Simulation summary

| Crystal | Space group | Functional | Minimum optical phonon frequency ω_min at the Γ point (imaginary modes negative) [cm^-1] |
|---|---|---|---|
| Ca3Zr2O7 | I4/mmm | rigid-ion Morse (force field) | -97.89 |